Calculated properties

nickel copper gold selenide (Ni₂CuAuSe₈) (C2/m, no. 12), in the Ni₂CuAuTe₈ lattice by rev-vdW-DF2 → calculated band gap 0.0 eV